Simulation summary

compound	symmetry	case	functional	remark	result	observed
Ti2InN MAX phase	-	substitutional platinum impurity at the titanium site, 1-in-16 replacement	HSE06	-	substitutional energy 2.2 eV	-
Rb2PoCl6(101) surface	I4/m	17.9 Å thick	HSE06	-	theoretical direct band gap 4.429 eV	-
BaCuO2	P4/mmm	-	SevenNet-0 (machine-learned potential)	-	single-crystal elastic constant C44 44.96 GPa; νH 0.267; aggregate compressional wave velocity VP 5.125 km/s; isotropic aggregate VS 2.889 km/s; elastic Debye temperature θD 382.7 K	-
Al6N4PSb	Cm	neutral Al vacancy (site 2 of 6), 24-atom cell, from the pure elements	HSE06	doubtful: it includes the strain energy of another functional's geometry	energy of formation 1.6 eV	-
TiTa2Ge2	P4/mbm	-	PBEsol	without LO-TO splitting	highest phonon wavenumber at q = 0 (without LO–TO splitting) 331 1/cm	-
double perovskite Sc2MnNiO6	-	neutral manganese vacancy defect, cell size N_atoms = 40	r2SCAN0	not the ground state	theoretical largest energy gap near the Fermi level 1.716 eV; theoretical HOMO-LUMO energy gap ΔEHL 1.716 eV; net spin magnetic moment per cell 13 μ_B; largest local spin magnetic moment μ_spin 2.923 μ_B	-
rhombohedral LAO	-	substitutional rhenium impurity at the aluminum site, 1-in-8 replacement	DD-r2SCANH	doubtful	theoretical largest energy gap near the Fermi level 2.935 eV	undoped LaAlO3 (perovskite, R-3c): band gap 5.6 eV
2H-niobium diselenide	-	-	PBEsol+DMFT	-	long-time d-shell moment in the paramagnet (maximum over sites) 0.291 μ_B; maximum equal-time d-shell moment 1.713 μ_B	-
Zr3C	-	(11-20) surface slab, about 8 Å thick, with hafnium in place of the outermost zirconium	PBEsol	-	average distance from each atom to its closest neighbor 2.378 Å; geometric thickness (center to center of the outermost atoms) 6.317 Å; substituent–host nearest-neighbor distance in the film 2.134 Å	-
NbMo3S2Se6	P-6m2	substitutional tellurium impurity at the selenium site (site 3 of 3), 1-in-18 replacement	GAM	-	DOS near EF (about ±0.4 eV) 0.211 states/eV per atom	-
Sc2Sn5Ge	Amm2	-	r2SCAN	-	formation energy from the elements -0.2 eV atom⁻¹	-
RhAgAuZn3	I4/mmm	-	AM05	-	DOS near EF (about ±0.4 eV) 0.265 states/eV per atom	-
Cr4AgZnSe8	I-4m2	Bi substituting for Se (next to 1 Ag and 3 Cr), 1 in 16	r2SCAN	-	lattice parameter a 7.523 Å; lattice parameter c 10.78 Å; average nearest-neighbor distance at the 4-coordinate dopant site 2.797 Å; change in average atomic volume 2.103 %	-
HfZrMoIr	F-43m	neutral hafnium antisite on the iridium site, cell size N_atoms = 32	r2SCAN	-	DOS near EF (about ±0.4 eV) 0.612 states/eV per atom	-
BaCaGeS4	P21/m	-	TASK	-	theoretical largest energy gap near the Fermi level 3.572 eV; theoretical HOMO-LUMO energy gap ΔEHL 3.572 eV	-
MgYPd2	P4/mmm	Pb substituting for Mg, 1 in 8	PBEsol	-	substitutional energy 0.8 eV	-
KAlSe2	C2/c	-	PBEsol	-	compression modulus 17 GPa	-
Na2Li2SrP2(11-20) surface	R-3m	8.8 Å thick	rev-vdW-DF2	doubtful: it includes the strain energy of another functional's geometry	γ_surf 0.8 J/m2	-
SrAl2As2(11-20) surface	P63/mmc	4.0 Å thick	vdW-DF2	-	ionization potential (IP) 3.8 eV	-
NaInGe	F-43m	substitutional magnesium impurity at the sodium site, 1-in-8 replacement	LDA	doubtful: it includes the strain energy of another functional's geometry	substitutional energy 0.4 eV	-
Rb2Cu2TiTe4	C222	-	HSE06	-	theoretical largest energy gap near the Fermi level 1.577 eV; theoretical HOMO-LUMO energy gap ΔEHL 1.577 eV	-
Li2HfBr6	P-31m	-	r2SCAN+rVV10	doubtful	directional harmonic mean hole mass ⟨1/mh*⟩⁻¹ 1.375 m₀	-
TiWAl6	C2/m	neutral Ti-on-Al antisite (next to 8 Al, 1 Ti and 3 W), 24-atom cell, from the pure elements	r2SCAN	-	energy of formation 0.9 eV	-
yttrium orthoaluminate(110) surface	Pmc21	11.8 Å thick	PBEsol	-	electron affinity 2.3 eV	-